Simulation summary

With r2SCAN, we obtain for ordered Ga<sub>0.5</sub>Al<sub>0.5</sub>N (space group P3m1) (temperature: 300, carriers: electrons, doping: 19) a thermoelectric power factor (PF) anisotropy ratio, best/worst axis, with electron doping optimised for the best axis (AMSET, T = 300 K) of 1.0, a peak n-type ZT at 300 K with an assumed lattice thermal conductivity of 0.19, a CBM deformation potential E<sub>def</sub> of 6.3 eV, an optical dielectric constant (AMSET input) of 4.8, a static dielectric constant used in AMSET of 9.0 and an effective polar-mode energy E<sub>po</sub> of 99 meV.
With r2SCAN, we obtain for zinc metagermanate ilmenite (temperature: 300, carriers: electrons, doping: 19) a thermoelectric power factor (PF) anisotropy ratio, best/worst axis, with electron doping optimised for the best axis (AMSET, T = 300 K) of 1.1, a peak n-type ZT at 300 K with an assumed lattice thermal conductivity of 0.09, a CBM deformation potential E<sub>def</sub> of 9.6 eV, an optical dielectric constant (AMSET input) of 4.0, a static dielectric constant used in AMSET of 14.2 and an effective polar-mode energy E<sub>po</sub> of 67 meV.
With r2SCAN, we obtain for orthorhombic barium silicide (temperature: 300, carriers: electrons, doping: 19) a thermoelectric power factor (PF) anisotropy ratio, best/worst axis, with electron doping optimised for the best axis (AMSET, T = 300 K) of 5.2, a peak n-type ZT at 300 K with an assumed lattice thermal conductivity of 0.30, a CBM deformation potential E<sub>def</sub> of 2.6 eV, an optical dielectric constant (AMSET input) of 10.3 and a static dielectric constant used in AMSET of 17.3.